PET-OMat-S (machine-learned potential) gives the (010) facet of beta-nickel diarsenide (11.5 Å thick layer) a γ_surf of 0.91 J/m2. PBEsol predicts that the (001) surface of β-RuP4 (P-1) (11.6 Å film) has a γ_surf of 1.70 J/m2. PBE gives the (101) facet of NiRuSi4 (P4/mmm) (6.4 Å thick layer) a γ_surf of 1.07 J/m2. LDA predicts that the (100) surface of MoP2 (C2/m) (11.2 Å film) (remark: doubtful: it includes the strain energy of another functional's geometry) has a γ_surf of 1.91 J/m2. r2SCAN gives the (010) facet of WTaSi4 (Cmmm) (15.9 Å thick layer) a γ_surf of 2.30 J/m2. PET-MAD-S 1.6 (machine-learned potential) predicts that the (001) facet of NaCl-type tin(II) selenide (8.9 Å thick layer) has a γ_surf of 0.30 J/m2. revTPSS predicts that the (0001) facet of α-rhodium sesquioxide (4.7 Å thick layer) (remark: doubtful: it includes the strain energy of another functional's geometry) has a γ_surf of 1.37 J/m2. SevenNet-0 (machine-learned potential) predicts that the (11-20) facet of akimotoite (magnesium metasilicate) (4.7 Å thick layer) has a γ_surf of 1.16 J/m2. PBEsol gives the (10-11) facet of TiO2 (titania) (P3_221) (3.9 Å thick layer) a γ_surf of 0.54 J/m2. When TiO2 (rutile, P42/mnm) is measured, the mean surface energy is 2.2 J/m² (calorimetry). LDA gives the (100) facet of Cu3Pt (P2/m) (8.4 Å thick layer) a γ_surf of 2.34 J/m2. PBE predicts that the (110) surface of RuPtAuCu (Pmm2) (9.0 Å film) has a γ_surf of 1.38 J/m2. PBE gives the (110) surface of MnCoAlSi (F-43m) (4.0 Å film) (remark: doubtful: it includes the strain energy of another functional's geometry) a γ_surf of 2.01 J/m2. PET-MAD-S 1.6 (machine-learned potential) predicts that the (100) facet of RhThSi3 (I4mm) (8.5 Å thick layer) has a γ_surf of 1.32 J/m2. WC gives the (11-20) surface of NbS (P-6m2) (4.9 Å film) (remark: doubtful: it includes the strain energy of another functional's geometry) a γ_surf of 1.23 J/m2. PBE gives the (10-10) facet of InN (indium(III) nitride) (6.2 Å thick layer) a γ_surf of 1.10 J/m2. PBEsol predicts that the (110) facet of NaCl (table salt) (4.0 Å thick layer) has a γ_surf of 0.31 J/m2. When NaCl (Fm-3m) is measured, the surface energy is 0.3 J/m² (single crystal). LDA predicts that the (100) facet of CoSc3C4 (Immm) (5.1 Å thick layer) (remark: doubtful: it includes the strain energy of another functional's geometry) has a γ_surf of 2.67 J/m2. PET-OMAD-S (machine-learned potential) predicts that the (110) facet of chalcopyrite copper aluminum telluride (4.3 Å thick layer) has a γ_surf of 0.35 J/m2. PET-OMAD-S (machine-learned potential) gives the (110) surface of KInS2 (I-42d) (10.1 Å film) a γ_surf of 0.37 J/m2. revTPSS gives the (110) facet of LiSi2N3 (Cmc2_1) (4.6 Å thick layer) (remark: doubtful: it includes the strain energy of another functional's geometry) a γ_surf of 1.74 J/m2. MEAM (force field) gives the (110) facet of PdCo2 (I4/mmm) (7.4 Å thick layer) a γ_surf of 2.14 J/m2. PBEsol+D3 gives the (110) facet of calcium acetylide-I (I4/mmm) (13.5 Å thick layer) (remark: doubtful: it includes the strain energy of another functional's geometry) a γ_surf of 0.57 J/m2. revPBE predicts that the (10-10) facet of wurtzite gallium antimonide (P6_3mc) (7.6 Å thick layer) (remark: doubtful: it includes the strain energy of another functional's geometry) has a γ_surf of 0.31 J/m2. PBE gives the (0001) facet of Bi2Mg2Ca (P-3m1) (7.6 Å thick layer) a γ_surf of 0.48 J/m2.